Calculated properties

Formula & Space group & System & Functional & Remark & Result \\
\hline
c-BN & - & vacancy–Si complex (V_N–Si_B), charge -1, spin 1/2, about C1 symmetry, nucleus: B with 3 N at 1.54 to 1.62 Å and 1 Si at 2.00 Å, 2.72 Å from the atom with the most spin & PBEsol on HSE06 geometries & - & isotropic component of the boron-11 hyperfine interaction 27.0 MHz; ¹¹B anisotropic hyperfine constant b (A∥ = a + 2b) 4.65 MHz; nuclear quadrupole coupling constant of ¹¹B -2.12 MHz; atomic spin population (Voronoi partitioning) 0.060 electrons \\
rearranged form of amorphous Si3N4 with NH2 and NH, then modified (added HF: 0.9 per nm²) & - & recoil ejection of SiF from the surface, kick along the outward normal to the group SiF as a whole, which has 3 Si-N bonds to the surface and whose Si lies 2.60 Å below the highest atom, 1.16 nm² cell at 0 K, one trajectory after a recoil of 17.08 eV, the departing fragment being the kicked atoms with any ligands that hung on them, less any that have broken away & r²SCAN molecular dynamics & a learned potential made the glass & retarding force on the leaving fragment at 6.48 fs 7.55 eV/Å; retarding force on the leaving fragment at 13.16 fs 8.51 eV/Å; retarding force on the leaving fragment at 21.65 fs 7.56 eV/Å; retarding force on the leaving fragment at 33.05 fs 5.75 eV/Å; retarding force on the leaving fragment at 49.48 fs 1.20 eV/Å; retarding force on the leaving fragment at 67.75 fs 0.17 eV/Å \\
Ca2Pt2Cd & Immm & (111) top surface, current along [1-10], single crystal with fully diffuse surfaces & r²SCAN + a Boltzmann size-effect model & not checked against measurements; its bulk resistivity comes from a calculation that missed its lab check & resistivity at 295 K for a film thickness of 5 nm 25.9 micro-ohm cm; resistivity at 295 K for a film thickness of 10 nm 18.0 micro-ohm cm; resistivity at 295 K for a film thickness of 20 nm 13.8 micro-ohm cm \\
amorphous In-Ga-Zn oxide (In:Ga:Zn = 3:1:1) & - & H atom (of a hydroxyl; nearest O at 0.979 and 1.78 Å; its O has In at 2.17 Å (which has 6 O), In at 2.18 Å (6 O)) at interstitial H (charge -1; as a hydroxyl; nearest metals Ga at 2.6 Å, Ga at 2.7 Å, In at 2.7 Å, In at 2.8 Å and In at 3.2 Å) & HSE06 on r²SCAN geometries & such values missed their lab check, which had only other elements; a learned potential made the glass; metals trap two of the electrons, and in HSE06 such forms are almost never as stable as charge +1 & C_Q (e²qQ/h) of ²H 0.247 MHz; electric field gradient asymmetry parameter 0.04 \\
gaseous BCl(OtBu) & - & name: (tert-butoxo)chloroboron & binary-encounter-Bethe (BEB) theory on Hartree-Fock orbitals with an ωB97M-V threshold & this method missed its lab check & maximum total EI cross section 16.1 Å² \\
As vacancy near the pseudomorphic In₀.₅Al₀.₅As/In₀.₅Ga₀.₅As(001) interface & - & 5.1 Å into the In0.5Al0.5As from interface 1, at a site bonded to 2 Al + 2 In, Fermi level at the VBM of In0.5Ga0.5As, against grey As & r2SCAN meta-GGA & one site in one model; includes a wider rearrangement of the stack; not checked against measurements & formation energy of the defect with charge q = -2 4.89 eV \\
bare Ru(0001) surface & - & band of the C-O stretch of CO bonded to W (the lower in wavenumber of 2 such; 2 modes per cell) at the reacting site before the step W(CO)5* → W(CO)4* + CO* (earlier: W(CO)6 dissociates at its bond to CO), 1.0 nm² supercell & DFT (PBEsol) & - & average length of the bonds undergoing the stretching vibration 1.153 Å \\
initially bare rutile SnO2(110), after replacing 3.1 O per nm² by 2 F each & - & removal of one surface atom as SnF4(g), 1.29 nm² cell & r²SCAN+rVV10 & not checked against measurements; an upper bound; sensitive to the slab's thickness & removal energy of the most easily removed site found, with surface species providing any ligands 6.71 eV \\
CH adsorbed on Si-terminated NbSi2(10-12) precovered with 2.0 N per nm² & - & 1.53 nm² cell & RPBE//rev-vdW-DF2 & the same calculation in rev-vdW-DF2 missed its lab check on clean surfaces; the surface itself rearranges; the search may have missed a lower arrangement of the layer & formation energy ΔE_f with respect to gaseous CH₄ and H₂ 1.17 eV; adsorption energy difference from the bare surface (positive if weaker) 0.05 eV \\
monoclinic O₂Zr & P2₁/c & N–Mg complex (N_O–Mg_Zr), charge +2, spin 1/2, on the O site with 3 Zr at a mean 2.09 Å, about C1 symmetry, nucleus: Zr with 7 O at 2.05 to 2.29 Å, 3.09 Å from the atom with the most spin & HSE06 hybrid DFT & the isotropic part is numerically unsure by about 3 MHz; the isotropic part lacks core polarization & ⁹¹Zr isotropic hyperfine coupling constant -15.2 MHz \\
clean (101) face of TiO₂ in the anatase structure & - & C atom (bonded to 3 H and C; one of 3 alike) of intact adsorbed GaEt3, surface coverage 0.86 nm⁻² & r²SCAN+rVV10 & - & d_min(C–H) 1.09 Å; largest bonded C–H distance 1.10 Å; bonded C–C distance 1.53 Å; height above the topmost non-hydrogen atom of the adsorbate-free surface 2.0 Å \\
P diffusion along the coincidence interface of Rh(111) with O-terminated α-quartz SiO₂(0001) & - & 13:4 supercell match, relative rotation 13.9°, with the strain (-1.5% and -1.5%) applied to SiO₂ & r2SCAN meta-GGA & this method missed its lab check; an idealized interface; metastable, as the host can rebuild around the defect & relative energy of the P interstitial or interstitialcy, referenced to the most stable P state there 0.00 eV \\